Calculated properties

Crystal  Symmetry  System  Method  Result
YSc2Pd3  P4/mmm, tetragonal  under 5 GPa pressure  AM05  electronic density of states near the Fermi level (within about 0.2 eV) 0.672 states/eV per atom
K2Cu2CrTe4  C2/m, monoclinic  -  r2SCAN  electronic density of states near the Fermi level (within about 0.2 eV) 0.287 states/eV per atom; degree of spin polarisation around EF 7.68 %; maximum site-projected spin moment 3.329 μB
Ba2LaCoO6  Fm-3m, cubic  (001) plane strained biaxially by +2%  SCAN  electronic density of states near the Fermi level (within about 0.2 eV) 0.589 states/eV per atom; degree of spin polarisation around EF -99.91 %; maximum site-projected spin moment 1.343 μB
WMnFeZn  F-43m  -  PBEsol  electronic density of states near the Fermi level (within about 0.2 eV) 0.919 states/eV per atom; average Fermi velocity 1.848 10⁵ m/s; degree of spin polarisation around EF -74.42 %; isotropic shear modulus μ (Hill approximation) 113.4 GPa; VRH-averaged elastic modulus E 296.8 GPa; C11 353.0 GPa
D019 V3Sn  -  -  HISS  electronic density of states near the Fermi level (within about 0.2 eV) 0.646 states/eV per atom
ZrVNbSb  I4/mmm, tetragonal  -  SOGGA  electronic density of states near the Fermi level (within about 0.2 eV) 0.836 states/eV per atom
Ni2Co7  Immm, orthorhombic  -  r2SCAN+rVV10  electronic density of states near the Fermi level (within about 0.2 eV) 0.811 states/eV per atom; degree of spin polarisation around EF -67.62 %; maximum site-projected spin moment 1.971 μB
TaPd7  I4/mmm, tetragonal  (110) plane strained biaxially by +1.5%  PBEsol  electronic density of states near the Fermi level (within about 0.2 eV) 0.485 states/eV per atom; E(ε) − E(0) 7.395 meV atom⁻¹; average in-plane stress (tensile positive) 5.454 GPa
In3Se2S2  C2/m, monoclinic  -  vdW-DF  electronic density of states near the Fermi level (within about 0.2 eV) 0.169 states/eV per atom
Fe6CSi2  P-62m, hexagonal  FM ordering  r2SCAN  electronic density of states near the Fermi level (within about 0.2 eV) 0.368 states/eV per atom; degree of spin polarisation around EF -60.87 %; maximum site-projected spin moment 2.424 μB
Ta  Cccm, orthorhombic  -  r2SCAN  electronic density of states near the Fermi level (within about 0.2 eV) 0.779 states/eV per atom
Mg2ZrVN4  P2/m  -  r2SCAN  electronic density of states near the Fermi level (within about 0.2 eV) 0.392 states/eV per atom